First-principles data

Crystal & Symmetry & Method & Result \\
\hline
YMg2Au4Sn & R-3m & DFT-r2SCAN & mean Bader charge (Y) 1.82 e; mean Bader charge (Mg) 1.60 e; mean Bader charge (Au) -1.36 e; mean Bader charge (Sn) 0.43 e \\
Ti$_{2}$C (dititanium carbide) & P$\bar{3}$m1 & DFT-r2SCAN & mean Bader charge (Ti) 1.05 e; mean Bader charge (C) -2.11 e \\
La4O & Pm-3m & r2SCAN+rVV10 & mean Bader charge (La) 0.36 e; mean Bader charge (O) -1.46 e \\
Ba2 In1 Sb1 Se5 & Cmc2$_{1}$ & r2SCAN+rVV10 & mean Bader charge (Ba) 1.46 e; mean Bader charge (In) 1.10 e; mean Bader charge (Sb) 1.03 e; mean Bader charge (Se) -1.01 e \\
Al1 Mg2 O6 Sb1 & R3 & DFT-r2SCAN & mean Bader charge (Mg) 1.76 e; mean Bader charge (Al) 2.60 e; mean Bader charge (Sb) 3.05 e; mean Bader charge (O) -1.53 e \\
Bi1 Li4 Mn1 O6 & C2 & r2SCAN+U & mean Bader charge (Li) 0.91 e; mean Bader charge (Bi) 2.53 e; mean Bader charge (Mn) 1.80 e; mean Bader charge (O) -1.33 e \\
C6H16Br4Cu2N2 & P21/c & r2SCAN+rVV10 & mean Bader charge (N) -1.11 e; mean Bader charge (H) 0.17 e; mean Bader charge (Cu) 0.51 e; mean Bader charge (C) 0.17 e; mean Bader charge (Br) -0.63 e \\
Na$_{2}$SnF$_{6}$ (sodium hexafluorostannate) & P4$_{2}$/mnm & DFT-r2SCAN & mean Bader charge (Na) 0.91 e; mean Bader charge (Sn) 2.84 e; mean Bader charge (F) -0.78 e \\
Fe1 Nb2 S4 & P$\bar{3}$m1 & r2SCAN+rVV10 & mean Bader charge (Fe) 1.00 e; mean Bader charge (Nb) 1.53 e; mean Bader charge (S) -1.01 e \\
Al1 F5 Mg1 & Immm & DFT-r2SCAN & mean Bader charge (Mg) 1.81 e; mean Bader charge (Al) 2.65 e; mean Bader charge (F) -0.89 e \\
Ag3 Pd1 Y2 & Pmm2 & DFT-r2SCAN & mean Bader charge (Y) 1.70 e; mean Bader charge (Pd) -1.15 e; mean Bader charge (Ag) -0.75 e \\
Cu2 K2 Te4 Ti1 & C222 & r2SCAN+rVV10 & mean Bader charge (K) 0.81 e; mean Bader charge (Cu) 0.15 e; mean Bader charge (Ti) 1.45 e; mean Bader charge (Te) -0.84 e \\